Calculated properties

Calculations on the reaction [C5H13O2Si]* + Ru(chd)(CO)3 → [C5H13O2Si]Ru(chd)(CO)2* + CO (Ru(chd)(CO)3 = tricarbonyl(1,3-cyclohexadiene)ruthenium) at a full inhibitor layer of trimethoxy(propyl)silane (bound by Si(nPr)(OMe)3 + H* → SiC5H13O2* + CH4O; 2.8 per nm²) on a-SiO2 slab with 4.1 surface OH per nm² (cell footprint 1.45 nm²) with r²SCAN+rVV10 (remark: an unconfirmed saddle; one patch of a glass that a learned potential made; the slab has a lower form) yield a reacting Ru–O bond distance at the saddle point of 2.92 Å and a reacting Ru–C bond distance at the saddle point of 3.03 Å.